First-principles data

tetragonal Tl₄BaV₂O₈ [I4₁/a]; r2SCAN+rVV10; density 7.18 g/cm³; energy above competing phases 40 meV/atom; cohesive energy 5.04 eV/atom
Ba2GeS4 [Pnma]; r2SCAN+rVV10; density 4.20 g/cm³; energy above competing phases 15 meV/atom; cohesive energy 4.70 eV/atom [lab value: density = 4.15 g/cm³ (orthorhombic)]
Sc2Ta4O2Se11 [P-1]; r2SCAN+rVV10; density 6.45 g/cm³
L12 ScPt₃; r²SCAN; density 16.63 g/cm³; energy above competing phases -134 meV/atom; cohesive energy 6.39 eV/atom; states at Fermi level 0.73 per eV per atom
orthorhombic Cs₃VO₄ [Imm2]; r2SCAN+rVV10; density 4.62 g/cm³; energy above competing phases 38 meV/atom; cohesive energy 4.71 eV/atom
monoclinic Na₂NiP₂ [P2₁/c]; r²SCAN; density 3.40 g/cm³; cohesive energy 3.20 eV/atom; states at Fermi level 0.061 per eV per atom
trigonal RbZn₂ScS₄ [P-3m1]; r²SCAN; density 3.67 g/cm³; energy above competing phases 44 meV/atom; cohesive energy 3.90 eV/atom
rhombohedral Y₃Rh₇Si₂ [R-3m]; r2SCAN+rVV10; density 8.66 g/cm³; energy above competing phases 39 meV/atom; cohesive energy 6.19 eV/atom; states at Fermi level 0.74 per eV per atom
rhombohedral K₂TaNbO₆ [R3m]; r2SCAN+rVV10; density 5.85 g/cm³; energy above competing phases 3 meV/atom; cohesive energy 6.31 eV/atom
Bi2PtSe2S3 [P-3m1]; r2SCAN+D4; density 7.38 g/cm³; energy above competing phases 53 meV/atom
rhombohedral K₃Co(OH)₆ [R-3c]; r2SCAN+rVV10; density 2.72 g/cm³; energy above competing phases 17 meV/atom; cohesive energy 3.80 eV/atom
rhombohedral AuScO₂ [R-3m]; r2SCAN+rVV10; density 8.33 g/cm³; energy above competing phases 26 meV/atom; cohesive energy 5.89 eV/atom
rhombohedral TlBiS₂ [R3m]; r²SCAN; density 7.18 g/cm³; energy above competing phases 12 meV/atom; cohesive energy 3.05 eV/atom
orthorhombic Sr(HF)₂(HF₂)F [Pcca]; r²SCAN; density 3.15 g/cm³; energy above competing phases 9 meV/atom; cohesive energy 4.01 eV/atom
ZrNb3 [P4/nmm]; r²SCAN; density 7.95 g/cm³; cohesive energy 6.20 eV/atom; states at Fermi level 1.488 per eV per atom
trigonal Sr₂C₆P [P-3m1]; r2SCAN+rVV10; density 3.41 g/cm³; energy above competing phases -63 meV/atom; cohesive energy 6.42 eV/atom; states at Fermi level 0.18 per eV per atom